Calculated properties

With DFT (r2SCAN), we obtain for Y3Ni6Ge5 (Immm) a shear modulus of 61 GPa and a Young's modulus of elasticity of 159 GPa.

With DFT (r2SCAN), we obtain for tetragonal TaMn3Pt12 (P4/mmm) a bulk modulus B0 of 238 GPa.

Calculations on the (-111) surface of triclinic Mg2Ag6Ga3 (P-1) with DFT (r2SCAN) yield a specific surface energy of 0.8 J/m2.

With r²SCANh, we obtain for monoclinic La24In7GaO48 (Cm) a cell volume per atom of 16 Å3/atom.

Calculations on the (001) surface of tetragonal LaNiCuSi2 (I-4m2) (spin-unpolarized) with DFT (r2SCAN) yield a specific surface energy of 1.6 J/m2.

Calculations on orthorhombic RbCuThTe3 (Cmcm) with hybrid DFT (HSE06) yield a calculated band gap of 1.7 eV.

With DFT (r2SCAN), we obtain for the (111) surface of cubic SrMgCu4 (F-43m) a specific surface energy of 0.8 J/m2.

With DFT (PBEsol), we obtain for the (001) surface of monoclinic Hf3C2O (C2/m) a specific surface energy of 2.1 J/m2.

With DFT (r2SCAN), we obtain for orthorhombic Cs12ScIr3F28 (Immm) a cell volume per atom of 21 Å3/atom.

Calculations on the (110) surface of monoclinic Nb3Mo7 (C2/m) with r²SCAN+rVV10 yield a specific surface energy of 3.5 J/m2.

With DFT (r2SCAN), we obtain for the (113) surface of tetragonal Ta2Ni3 (P4/nmm) (spin-unpolarized) a specific surface energy of 2.7 J/m2.

Calculations on spinel MnFe2O4 with r²SCAN+U yield a lowest energy change on exchanging the positions of two dissimilar atoms of 0.46 eV.

With DFT (r2SCAN), we obtain for the (10-14) surface of rhombohedral ZrNbC2 (R-3m) an energy of adsorption of CO (r²SCAN meta-GGA) of -0.813 eV.

Calculations on the (211) surface of CsCl-type LiTl with DFT (r2SCAN) yield a vacuum work function of 3.6 eV.

Calculations on hexagonal Ba3AsP2 (P-62m) with the Wannier-Mott model (on r²SCAN's masses and permittivity) (remark: by the Wannier-Mott model) yield a calculated exciton binding energy included in the optical gap of 0.08 eV.

With r²SCAN+U, we obtain for orthorhombic Y2MoO6 (P212121) a magnetization M of 0.0 μ_B/atom.

With hybrid DFT (HSE06), we obtain for monoclinic Mg2HgTe3 (Cc) a calculated Eg^dir of 2.01 eV and a calculated band gap including spin-orbit coupling of 1.73 eV.

With r²SCAN+rVV10, we obtain for tetragonal Li2ZnSiS4 (I-42m) a magnetization M of 0.0 μ_B/atom.

Calculations on CaTcO3 (Pnma) with DFT (PBEsol) yield a ΔHf of -2.2 eV/atom.

With DFT (r2SCAN), we obtain for tetragonal Sr4Al6MoO16 (I-4m2) a shear modulus of 44 GPa and a Young's modulus of elasticity of 113 GPa.

With DFT (r2SCAN), we obtain for Ba4PdO6 (R-3c) a shear modulus of 40 GPa and a Young's modulus of elasticity of 103 GPa.

Calculations on monoclinic MgCd2Te3 (Cc) with r²SCAN+rVV10 yield a calculated band gap of 1.8 eV.

Calculations on a neutral missing O atom (v_O) in triclinic W3TeO12 (P1) (oxygen chemical potential at its upper limit) with DFT (r2SCAN) yield an E_f of 1.8 eV.

With DFT (r2SCAN), we obtain for the (20-21) surface of hexagonal LaNi4Cu (P-6m2) a specific surface energy of 1.8 J/m2.